Calculated properties

rhombohedral zinc metasilicate (No. 155), Al_Si center, substituted fraction x = 1/8 by vdW-DF-C09 (remark: doubtful) → cell spin magnetic moment 0.000 Bohr magnetons, maximum local spin moment 0.000 Bohr magnetons
ZB indium(III) arsenide, (110) surface, slab thickness = 10.9 Å by HSE06+D3(BJ) → computed bandgap energy 1.18 eV; vs observed: bulk InAs (zinc blende, F-43m): band gap = 0.36 eV